Calculations on the reaction HCl(g) → HCl(surface, split or whole) on initially bare InP(110), after adsorbing 8.2 HCl per nm² (1.47 nm² cell) with r2SCAN+rVV10 (remark: this method missed its lab check on metals; a rebuilt layer, which a real surface needn't reach) yield a mean energy change of the reaction on going from 6.1 nm⁻² to this coverage of -0.82 eV.

With HSE06 on r2SCAN+rVV10 geometries, we obtain for antipolar o-ZrO<sub>2</sub> (Pbca) with 6.25% Sr cation substitution compensated by 3.12% vacancies on the O sublattice (in-plane lattice fixed to the polar phase's (001) plane at 0% biaxial strain, most stable orientation of this phase, one Zr<sub>30</sub>Sr<sub>2</sub>O<sub>62</sub> special quasirandom structure) (remark: not checked against measurements) an energy referenced to the polar Pca21 film of -19.6 meV per formula unit.